Calculated properties

Bi8In3IrTa3SbO28 (P1), (-111) surface by r²SCAN (remark: may be polar) → surface energy σ 0.94 J m-2
BeGa2Se4 (I-42m, #121) by r²SCAN → clamped-ion permittivity ε∞ computed with the r2SCAN functional 6.81